First-principles data

Within r²SCAN, an In atom (bonded to 5 O at 2.08 to 2.41 Å) in InGaZnO4 in a low-density amorphous state at 4.75 g/cm³ (no defects, quench #8) (remark: such values missed their lab check, which had only other elements; a learned potential made the glass) is found to have a C_Q(¹¹⁵In) of -159 MHz and an asymmetry parameter η of the electric field gradient tensor of 0.29.